## BaCaPb (101) surface (space group P4/nmm), film thickness 13.3 Å
DFT-HSE06 results
remark: doubtful: the gap is so narrow that the bands may be crossed or inverted
computed VBM–CBM gap: 0.05 eV

## VRhNiZn (110) surface (space group P4mm), film thickness 3.8 Å
DFT-HSE06 results
computed VBM–CBM gap: 0.00 eV

## HfZr4CN4 (010) surface (space group Imm2), film thickness 4.6 Å
DFT-HSE06 results
computed VBM–CBM gap: 0.00 eV

## Nb3Cr (110) surface (space group Fm-3m), film thickness 6.7 Å
DFT-HSE06 results
computed VBM–CBM gap: 0.00 eV

## SiSbSe3 (space group R-3)
DFT-r2SCAN results
computed VBM–CBM gap: 0.76 eV

## MgPtPdGe (space group F-43m)
DFT-r2SCAN results
computed VBM–CBM gap: 0.00 eV

## ScSe2 (space group C2/m)
BLYP results
computed VBM–CBM gap: 0.18 eV

## Y2ScInN4 (100) surface (space group Pmm2), film thickness 11.9 Å
vdW-DF3-opt2 results
computed VBM–CBM gap: 1.15 eV

## VSn (space group P6/mmm)
HISS results
computed VBM–CBM gap: 0.00 eV

## RbInPo (001) surface (space group Cmcm), film thickness 5.5 Å
DFT-r2SCAN results
computed VBM–CBM gap: 1.31 eV

## Rb2Cd2OSe2 (space group P-1)
DFT-r2SCAN results
computed VBM–CBM gap: 1.85 eV

## Mn3Cu4Ge2, (10-10) film, about 12 Å thick (on the ordered crystal's own axes), with Ni for the outermost Cu
DFT-HSE06 results
computed VBM–CBM gap: 0.00 eV

## GaAlBAs3 (100) surface (space group Imm2), film thickness 7.5 Å
HISS results
computed VBM–CBM gap: 1.09 eV

## TiV2NiSi2 (11-20) surface (space group R-3m), film thickness 5.5 Å
r²SCAN+rVV10 results
remark: doubtful
computed VBM–CBM gap: 0.00 eV

## Sc3AsTe (100) surface (space group P21/m), film thickness 19.2 Å
DFT-HSE06 results
computed VBM–CBM gap: 0.00 eV

## Ti2Cr2C3N (space group R-3m)
DFT-r2SCAN results
computed VBM–CBM gap: 0.00 eV

## Zn2SiSe4 (space group I-42d)
DFT-PBEsol results
computed VBM–CBM gap: 1.31 eV

## W2Pt4Ni3, (100) film, film thickness ~8 Å, plane indexed on the ordered lattice
HSE03 results
computed VBM–CBM gap: 0.00 eV

## Hf6In2N (0001) surface (space group P-3m1), film thickness 15.3 Å
r²SCAN+SOC results
computed VBM–CBM gap: 0.00 eV

## Hf2PdGe2 (100) surface (space group P4/mbm), film thickness 6.5 Å
DFT (LDA) results
computed VBM–CBM gap: 0.00 eV

## Zr3SiGe2 (space group C2/c)
DFT-HSE06 results
computed VBM–CBM gap: 0.00 eV

## TiPtAu (110) surface (space group I4mm), film thickness 4.7 Å
HISS+SOC results
computed VBM–CBM gap: 0.00 eV

## LaAuIn (001) surface (space group Pnma), film thickness 12.3 Å
DFT-r2SCAN results
computed VBM–CBM gap: 0.00 eV

## NaAg2TlSe2 (11-20) surface (space group P-3m1), film thickness 11.1 Å
HISS+SOC results
computed VBM–CBM gap: 1.41 eV

## W2Ru3Ni (space group P1)
DFT-r2SCAN results
computed VBM–CBM gap: 0.00 eV

## ZrAuGa (110) surface (space group F-43m), film thickness 13.2 Å
HISS+SOC results
computed VBM–CBM gap: 0.00 eV

## CaRuB (100) surface (space group P4/nmm), film thickness 9.9 Å
DFT-HSE06 results
computed VBM–CBM gap: 0.00 eV

## calcium pyroselenite (CaSe2O5) (space group C2/c), (001) face, film thickness 5.4 Å
BEEF-vdW results
computed VBM–CBM gap: 3.94 eV

## Ge2SbTe4 (space group C2/m), (110) surface, 11.6 Å film
r²SCAN+SOC results
computed VBM–CBM gap: 0.00 eV

## LaScPt2Zn (space group I-4m2)
MS-B86bl results
computed VBM–CBM gap: 0.00 eV

## MnBiSe2Br (space group Pnma)
DFT-PBEsol results
remark: not the ground state
computed VBM–CBM gap: 0.39 eV

## ZrHfS3Te (space group Cm)
rev-vdW-DF2 results
computed VBM–CBM gap: 0.00 eV